compound & space group & method & energy of mixing from Bi2O2Se and Bi2O2Te in the I4/mmm structure [meV/atom] \\
\hline
Bi8O8Te3Se & C2/m & r²SCAN+D4 & 5.523 \\